PBE0-D3(BJ) on r²SCAN+rVV10 geometries gives the reaction Si-N + H2S → Si-SH + H-N of one molecule with one Si-N bond in Si40O40N18C10H14 model of amorphous SiOCN with 11 at.% hydrogen (for a single 1.72 Å bond selected for its low transition-state energy, attacked Si coordinated by 1 O and 3 N, leaving N by 1 H and 2 Si at 116° and 116° to that bond) (remark: the glass is a bond-switching model; the attacked bond doesn't fully break) a computed supercell bandgap at the Γ point in the transition state of 4.99 eV and a computed zone-centre energy gap of the cell at the product geometry of 5.59 eV.
harmonic transition-state theory on rev-vdW-DF2 gives the reaction Ni(tmeda)(CH3)Cl* + H* → Ni(tmeda)Cl* + CH4* on Al-terminated Ni2Al3(10-11) (tmeda: tetramethylethylenediamine) (remark: this method missed its lab check on barriers; the barrier may be far too high, as the path may not begin at the reactant's lowest pose; only an estimate, as no saddle converged; further bonds break past the saddle) a log10 kb (s⁻¹ per site, unit coverages) at 300 °C of -13.8.
DFT-PBEsol gives the band of the Hf-O stretch of O bonded to Hf and Si (mixed with the antisymmetric Hf-O stretch of O bonded to three Hf and Si; Si-O stretch of O bonded to three Hf and Si; one mode per cell) at the reacting site after the step O-H* + Si(nPr)Cl3 → O-Si(nPr)Cl2* + HCl on hydroxylated monoclinic HfO2(-111) with terminal and bridging OH densities of 2.3 and 2.3 nm⁻² respectively (1.3 nm² supercell) (remark: not checked against measurements; the product may have lower forms; rough, from few k-points) an absolute IR intensity A per cell (E ∥ surface, both directions summed) of 110 km/mol.
DFT-r2SCAN predicts that I trapped at a vacancy of Ti in TiAl3 in I4/mmm (remark: not checked against measurements; the lowest interstitial has a host atom off its site, which may take a high barrier to reach; a lower, broken-up form of the interstitial isn't counted) has a log₁₀ cv for 50% I trapping at 100 °C (cv in vacancies per host atom) of -43.6, a log₁₀ cv for 50% I trapping at 400 °C (cv in vacancies per host atom) of -24.6 and a log₁₀ cv for 50% I trapping at 800 °C (cv in vacancies per host atom) of -15.8.
DFT-r2SCAN predicts that Ni-segregated Rh(111)/Ti(0001) coincidence interface (one solute per 1.00 nm² of interface, lattice-matched at 16:13 surface cells with a 13.9° twist, mismatch strain of 1.6% and 1.6% taken up by Ti) (remark: this method missed its lab check; an idealized interface, with no sites tried inside the Ti; a lower structure may exist; the conductor would break within itself first) has a Rice-Wang change in work of separation per solute atom, solute on the Rh fracture surface (negative if embrittling) of -0.05 eV and a change in work of separation per unit area (solute on the Rh fracture surface) of -0.01 J m⁻².
rev-vdW-DF2 gives a parallel two-layer stack with GaSe (AbbA) below and CdCl2 (BcA) above (site order bottom to top, uppercase = anion, coherently strained layers) (remark: not checked against measurements; sensitive to the choice of valence shells) an interlayer separation measured between the facing planes of atoms of 3.129 Å.
DFT-r2SCAN predicts that an In atom (bonded to 6 O; to 5 O without the defect; 4.00 Å from the defect) at an O vacancy holding two H (charge 0; as two H on metals; the missing O was bonded to 3 In and 1 Ga; nearest metals Ga at 1.8 Å, In at 2.3 Å, In at 2.4 Å, In at 2.5 Å and In at 3.6 Å) in amorphous In-Ga-Zn-O (In:Ga:Zn = 10:1:1) (remark: such values missed their lab check, which had only other elements; a learned potential made the glass; includes a lasting rearrangement of the glass) has a C_Q (e²qQ/h) of ¹¹⁵In of 113 MHz and a quadrupolar asymmetry of 0.64.
r²SCAN+rVV10 gives a gain peak (mostly the antisymmetric deformation of CH3 bonded to Hf) in the infrared difference spectrum (after less before, reacting groups only, field normal to the surface, 20 cm-1 line width) of the step O-H* + Hf(MeCp)2Me(OMe) → O-Hf(MeCp)2Me* + MeOH on α-cristobalite SiO2(101) with 4.9 single silanols per nm² (1.6 nm² cell) (remark: not checked against measurements; the product may have lower forms) an IR intensity gain per cell, expressed as a single line of equal peak height of 3.6 km/mol.
DFT-r2SCAN predicts that a Zn atom (bonded to 4 O; to 5 O without the defect; 2.85 Å from the defect) at an O vacancy (charge +2; the missing O was bonded to 4 Zn; nearest metals Zn at 2.0 Å, Zn at 2.2 Å, Zn at 2.6 Å, Zn at 2.9 Å and Zn at 3.3 Å) in amorphous Ga-Zn-O with Ga:Zn = 1:5 (remark: not checked against measurements; a learned potential made the glass; without the cell's charged background, about 0.2 eV higher per unit of positive charge; with the core hole its sign may differ) has an initial-state zinc 1s core-electron binding energy minus its mean value in the film without defects of 0.36 eV and an initial-state zinc 1s core-electron binding energy minus that of the same atom without the defect of 0.40 eV.
RPBE//rev-vdW-DF2 gives the reaction Ir(CH2CHCHCH2)Cp(g) + 31/10 N2H4(g) → Ir(s) + 31/5 HCN(g) + 3 H2(g) + 14/5 CH4(g) (remark: this method missed its lab check, putting depositions too far uphill) an E_elec(products) − E_elec(reactants) of 1.39 eV, a ΔG at 200 °C with each gas at 1 bar of -5.50 eV, a ΔG at 300 °C with each gas at 1 bar of -6.67 eV and a ΔG at 400 °C with each gas at 1 bar of -7.84 eV.
DFT-r2SCAN gives an O atom (bonded to 1 Ga and 2 Zn; 3.39 Å from the defect) at interstitial H (charge -1; as H on metal; nearest metals Zn at 1.7 Å, Zn at 1.8 Å, Zn at 1.9 Å, Zn at 2.6 Å and Zn at 3.3 Å) in amorphous Ga-Zn oxide (Ga:Zn = 1:2) (remark: not checked against measurements; a learned potential made the glass; usually not the lowest form at this charge; without the cell's charged background, about 0.2 eV higher per unit of positive charge; with the core hole its sign may differ) an initial-state oxygen 1s core-electron binding energy minus its mean value in the film without defects of -0.27 eV and an initial-state oxygen 1s core-electron binding energy minus that of the same atom without the defect of -0.05 eV.
ωB97M-V/SMD//B3LYP-D4 predicts that the aqueous SiF3-NHBH2 + H3PO4 reaction (Si–N cleavage, SiBN cluster model) (3 added explicit waters, c(etchant) = 1 mol/L, along the associative path) (remark: this method missed its lab check; the change with temperature is unreliable; ωB97M-V's Si-N barriers are far below those from measured etch rates) has a ΔG‡(80 °C, largest rise from reactants or any earlier minimum) of 73.6 kJ/mol, a common logarithm of the transition-state theory (TST) rate per bond per second in 1 molar etchant at 80 °C of 2.0, a ΔG‡(160 °C, largest rise from reactants or any earlier minimum) of 90.3 kJ/mol and a common logarithm of the transition-state theory (TST) rate per bond per second in 1 molar etchant at 160 °C of 2.1.
BEEF-vdW on rev-vdW-DF2 geometries gives an ordered monolayer of the amine C12H27N (R-NH2 → RNH2*, R = dodecyl) on bare NiAl(110) (3.46 molecules per nm², 2 per cell) (remark: not checked against measurements) a reaction energy per molecule relative to the uncoated surface and gas-phase molecules (negative = favorable) of -1.18 eV and a φ (uncoated substrate) of 4.91 eV.
HSE06 on r²SCAN geometries predicts that an O atom (bonded to 1 In and 2 Zn; 2.72 Å from the defect) at interstitial H (charge +1; as a hydroxyl; nearest metals Zn at 2.2 Å, Zn at 2.5 Å, In at 2.7 Å, In at 2.8 Å and Zn at 2.8 Å) in amorphous In-Zn oxide (In:Zn = 1:3) (remark: such values missed their lab check; a learned potential made the glass) has a C_Q(¹⁷O) of 3.65 MHz.
RPBE//r²SCAN+rVV10 predicts that the reaction GeH3SiH3(g) → GeH3* + SiH3* (dissociative adsorption) at two bonded surface atoms (bare Ge and bare Ge) on otherwise H-covered Ge(110) (1.36 nm² cell) (remark: not checked against measurements; other bonds change too; the product isn't quite the equation's) has an overall reaction energy, from the separated reactants to the product of 0.53 eV.
rev-vdW-DF2 gives the saddle-point configuration for an inward H hop at the Pt(111) surface (10.6 at./nm² of adsorbed H (5 per simulation cell), path linking the weakest-bound atom's most stable surface and subsurface (to 2.15 Å depth) sites, others as surface spectators) a smaller of the two hydrogen normal-mode frequencies transverse to the reaction path with the host immobilized of 570 cm^-1 and a vibrational wavenumber of H in the frozen host (upper of two modes normal to the path) of 1489 cm^-1.
DFT-r2SCAN gives vacancy-mediated Be diffusion in Al1 Os1 in Pm-3m, cubic (substitutional on the Os site, paired with V_Os) (remark: not checked against measurements; an upper bound; activation energies built on it missed their lab check) an Em (3D) of 2.93 eV and a highest transition-state energy among the impurity hops, referenced to the ground-state impurity–vacancy complex of 2.57 eV.
DFT-r2SCAN gives Ti at the coincidence boundary between Cu (111) and hexagonal wurtzite AlN (0001) terminated by Al (0.72 nm² of interface per solute atom, surface cell ratio 13:9, relative rotation 13.9°, residual AlN strain -2.2% / -2.2%) (remark: this method missed its lab check; an idealized interface, with no sites tried inside the AlN; the conductor would break within itself first; includes a transfer of charge that parted faces wouldn't have) an effect of solute on work of separation, per solute atom, Rice-Wang (positive = cohesion-enhancing, negative = embrittling), AlN-side fracture surface carrying the solute of 1.57 eV and a solute effect on work of separation, ΔW_sep per unit area, solute on the AlN cleavage surface of 0.35 J m⁻².
r²SCAN+rVV10 predicts that the band of the antisymmetric Hf-N stretch of N bonded to two C and Hf (mixed with the rock of CH3 bonded to N; symmetric N-C stretch of CH3 bonded to N; 2 modes per cell) at the reacting site after the step O-H* + Hf(NMe2)4 → O-Hf(NMe2)3* + HNMe2 on (0001)-oriented β-Si3N4 with 6.0 OH and 6.0 NH surface species per nm² (1.5 nm² supercell) (remark: such values missed their lab check in r2SCAN+rVV10; the product may have lower forms) has an intensity-weighted average harmonic wavenumber of 542 cm^-1 and a harmonic wavenumber with deuterium substituted for hydrogen of 482 cm^-1.
r²SCAN on HSE06 geometries gives the Zr-Sc pair (Zr_{Al}–Sc_{Al}) in Al1 N1 (charge -1, spin 1, about Cs symmetry, nucleus: Al with 4 N at 1.87 to 1.88 Å, 2.89 Å from the atom with the most spin, mean of 2 alike) a quadrupole coupling constant CQ(²⁷Al) of -2.93 MHz and a spin density integrated over the atom's Voronoi cell of 0.055 electrons.
HSE06 on r²SCAN geometries gives the 90 O atoms in amorphous In-Ga-Zn-O (In:Ga:Zn = 2:1:3) (non-defective cell, melt-quench realization 7) (remark: such values missed their lab check; a learned potential made the glass) a mean absolute C_Q(¹⁷O) (all sites) of 3.35 MHz, an average absolute nuclear quadrupole coupling constant (C_Q) of ¹⁷O for the 34 sites with 3-fold metal coordination of 4.73 MHz and an average absolute nuclear quadrupole coupling constant (C_Q) of ¹⁷O for the 54 sites with 4-fold metal coordination of 2.56 MHz.
DFT-r2SCAN predicts that the 90 O atoms in amorphous In-Zn oxide (In:Zn = 1:1) (defect-free, quenched sample 7) (remark: not checked against measurements; a learned potential made the glass) has an average initial-state O 1s binding energy shift of the 11 atoms bonded to 1 In and 3 Zn, relative to the average over all O atoms of 0.13 eV.
harmonic transition-state theory on r²SCAN+rVV10//rev-vdW-DF2 predicts that the reaction Ru(cymene)(tmm)* → Ru(cyclo[C(C(CH3)2)CHCHC(CH3)CHCH])(tmm)* + H* on Ru(0001) precovered with 3.8 NH per nm² (1.59 nm² cell, cymene: p-cymene, tmm: trimethylenemethane) (remark: the same calculation in rev-vdW-DF2 missed its lab check on clean surfaces' barriers; may be too fast, as any rise to the separated fragments isn't counted) has a log10 of the forward rate constant in s⁻¹ at 200 °C of 10.2, a log10 of the forward rate constant in s⁻¹ at 300 °C of 10.8 and a log10 of the forward rate constant in s⁻¹ at 400 °C of 11.1.
DFT-PBEsol predicts that rock-salt GaN doped with 4.17 at.% Fe (cation basis) (zero pressure, one Ga46Fe2N48 SQS) (remark: not checked against measurements) has an a-axis length of 4.222 Å.
rev-vdW-DF2 predicts that Co(tmeda)Cl2 adsorbed on Co/Si-terminated CoSi(100) precovered with 3.8 I per nm² (1.56 nm² cell, tmeda: tetramethylethylenediamine) (remark: the search may have missed a lower arrangement of the layer) has a minimum bond length from adsorbed-species cobalt to surface silicon of 2.46 Å, a minimum bond length from adsorbed-species chlorine to surface cobalt of 2.23 Å, a d_Co–N of the adsorbed species of 2.13 Å, a longest C–N bond in the adsorbed species of 1.49 Å, a C–C bond length in the adsorbate of 1.51 Å and a longest Co–Cl bond in the adsorbed species of 2.33 Å.
r²SCAN with half a core hole gives an O atom (neighbours Ga at 1.91 Å (which has 5 O), Zn at 2.03 Å (5 O), Zn at 2.06 Å (4 O), In at 2.11 Å (6 O)) in amorphous In-Ga-Zn-O (In:Ga:Zn = 1:4:1) (defect-free, melt-quenched sample 7, broadened by 1 eV, energy scale aligned to the experimental peak of ZnO) (remark: not checked against measurements; a learned potential made the glass) an O K-edge absorption intensity at the top of peak 1 of 3 (as a cross section) of 0.54 Mb, an O K-edge XAS peak cross-section (peak 2 of 3) of 1.29 Mb and an O K-edge absorption cross section at the 3rd of 3 peaks of 1.26 Mb.
PBE0-D3(BJ)//ωB97X-D3(BJ) predicts that the gas-phase silylation Sc(Me-amd)Cp2 + SiH4 → Sc(Me-amd)(SiH3)Cp + CpH (Me-amd: N,N'-dimethylacetamidinate) (remark: not checked against measurements) has a molar reaction enthalpy ΔrH at T = 298 K of 172.6 kJ/mol.
rev-vdW-DF2 predicts that Al(CH3)3* dissociation into Al(CH3)2* and CH3* on Mo(321) with 3.6 preadsorbed N(CH3)2 per nm² (1.11 nm² surface supercell) (remark: this method missed its lab check on clean surfaces' barriers; the layer rearranges into a higher form than its reference, and a lower one may exist; the clean surface's value is doubtful) has a transition-state energy relative to that on the clean surface, both referenced to the gas phase of 1.88 eV.
DFT-PBEsol predicts that Hf0.5Zr0.5O2:Ce (Pca2₁, Ce on 12.5% of cation sites) (lattice-matched to the polar phase's (111) plane under +2% biaxial strain, own minimum-energy orientation, cation disorder from a single Hf14Zr14Ce4O64 SQS) (remark: not checked against measurements) has an energy above the polar Pca2_1 film of 0.0 meV per formula unit.
PBEsol on HSE06 geometries gives Mo on In's site next to interstitial F in bixbyite In2O3 in Ia-3 (charge +1, spin 1/2, on the In site with 6 O at a mean 2.19 Å, about C1 symmetry, nucleus: F with 1 Mo at 2.07 Å, 2 In at 2.21 to 2.37 Å and 2 O at 2.30 to 2.36 Å, part of the defect, 2.07 Å from the atom with the most spin) (remark: in a test radical the isotropic part was over 25% off the all-electron value) an isotropic ¹⁹F hyperfine coupling constant of 8.77 MHz and a ¹⁹F axial hyperfine parameter (A∥ − a_iso)/2 of 21.0 MHz.
LAK on r²SCAN geometries gives an O atom (bonded to 2 In and 1 Ga; 3.42 Å from the defect) at interstitial H (charge -1; as H on metal; nearest metals Ga at 1.9 Å, In at 1.9 Å, Ga at 3.0 Å, Ga at 3.2 Å and Ga at 3.3 Å) in amorphous In-Ga-Zn-O (In:Ga:Zn = 2:3:1) (remark: such values missed their lab check; a learned potential made the glass; usually not the lowest form at this charge) a C_Q(¹⁷O) of 2.52 MHz.
transition-state theory on PBEsol with r²SCAN+rVV10's prefactor gives a single Co adatom on Cu(111) with Au in a quarter of its top layer (remark: not checked against measurements; the added element's arrangement is assumed) an adatom hop rate per path along the easy diffusion direction at 25 °C of 8.3e+06 s⁻¹, an adatom hop rate per path along the easy diffusion direction at 100 °C of 9.9e+07 s⁻¹, an adatom hop rate per path along the easy diffusion direction at 250 °C of 1.7e+09 s⁻¹ and an adatom hop rate per path along the easy diffusion direction at 400 °C of 8.2e+09 s⁻¹.